Computed values

When Li2BiNbS6 [R3, #146] is calculated with LDA (remark: doubtful: it includes the strain energy of another functional's geometry), the enthalpy of formation is -0.7 eV/atom.

We ran MACE-MPA-0+D3(BJ) (machine-learned potential) on BaSrOTe [P4/mmm] and found that its enthalpy of formation is -1.8 eV/atom.

When Cd3HgS4 [P3m1, #156] is calculated with PBE (remark: doubtful: it includes the strain energy of another functional's geometry), the enthalpy of formation is -0.5 eV/atom.

We ran PBE on HfNbGeO6 [Imm2, #44] and found that its enthalpy of formation is -2.3 eV/atom.

We ran SevenNet-l3i5+D3(BJ) (machine-learned potential) on 4H-SiC (starting from the P63mc structure) and found that its enthalpy of formation is -0.3 eV/atom. In experiments on SiC (P63mc), the formation enthalpy is -66.6 kJ/mol (4H).

We ran PBEsol on ScGaN2 [P4/mmm, #123] and found that its enthalpy of formation is -1.0 eV/atom.

When Ge4SSe2Te [Pm, #6] is calculated with rev-vdW-DF2, the enthalpy of formation is -0.2 eV/atom.

When NiAl [Pnma, #62] is calculated with PBEsol, the enthalpy of formation is -0.6 eV/atom. Experimentally, NiAl (Pm-3m) has a formation enthalpy of -121 kJ/mol.

When GaAl2B3Sb6 [P3m1, #156] is calculated with AM05, the enthalpy of formation is 0.3 eV/atom.

We ran rev-vdW-DF2 on Y2AuAlSe5 [P3m1, #156] and found that its enthalpy of formation is -1.1 eV/atom.

When h-ScN [P63/mmc] is calculated with PET-MAD-S 1.6 (machine-learned potential), the enthalpy of formation is -2.1 eV/atom. Experiment gives ScN (Fm-3m) a formation enthalpy of -284.5 kJ/mol (single crystal, 298 K).

When Al2NP [P3m1, #156] is calculated with PBE+D3(BJ), the enthalpy of formation is -0.7 eV/atom.

We ran PBEsol on SrSnHfZrO6 [R3m] (remark: doubtful: it includes the strain energy of another functional's geometry) and found that its enthalpy of formation is -2.9 eV/atom.

We ran PET-OMat-S (machine-learned potential) on AlScGa6N8 [C2/m] and found that its enthalpy of formation is -0.4 eV/atom.

When TiSn3Se8 [R-3m, #166] is calculated with PBEsol, the enthalpy of formation is -0.5 eV/atom.

When CdCuO2 [P4/mmm, #123] is calculated with PBE+D3(BJ), the enthalpy of formation is -0.7 eV/atom.